Calculated properties

PET-OMat-S+D3(BJ) (machine-learned potential) gives O₂Si (I4̄m2, No. 119) (-1.5% biaxial strain in the (100) plane) an E_strain of 3.578 meV/atom and an average of the two in-plane principal stresses (tension taken as positive) of -1.770 GPa.